{"compound": "tetragonal AuGaSe2", "space_group": "P42/m", "method": "hybrid DFT (HSE06)", "cell parameter a [Å]": 6.527, "length of lattice vector c [Å]": 6.396, "crystallographic density Dx [g cm⁻³]": 5.175, "average nearest-neighbour interatomic distance [Å]": 2.430, "min. internuclear distance [Å]": 2.425}
{"compound": "monoclinic SbSe2", "space_group": "C2/m", "system": "sheet, 4 layers thick", "method": "rVV10", "ionisation energy [eV]": 5.0}
{"compound": "Sc5GaN6", "space_group": "C2/m", "system": "(010) surface, 9.4 Å film", "method": "MACE-MPA-0 (machine-learned potential)", "E_surf [J m⁻²]": 2.3}
{"compound": "triclinic CuO14S2Sc2Te2", "space_group": "P-1", "method": "hybrid DFT (HSE06)", "largest atomic spin magnetic moment [μB]": 0.748}
{"compound": "Ta6NbVC4", "space_group": "P3m1", "system": "neutral V-on-Nb antisite, 48-atom cell, from the pure elements", "method": "MACE-MPA-0+D3(BJ) (machine-learned potential)", "formation enthalpy [eV]": 0.3}
{"compound": "hexagonal Co3MoRh3Ta", "space_group": "P-6m2", "system": "neutral cobalt antisite on the rhodium site, 24-atom supercell", "method": "DFT (r2SCAN)", "average DOS within approximately ±0.4 eV of the Fermi level [states/eV per atom]": 0.716, "spin polarisation in the vicinity of the Fermi level [%]": -27.79, "largest atomic spin magnetic moment [μB]": 1.367}
{"compound": "tetragonal FeTi4", "space_group": "I4/m", "system": "(100) surface, 14.1 Å slab", "method": "hybrid DFT (HSE06)", "workfunction [eV]": 3.8}
{"compound": "RhAu7", "space_group": "Fm-3m", "method": "DFT (r2SCAN)", "average DOS within approximately ±0.4 eV of the Fermi level [states/eV per atom]": 0.569}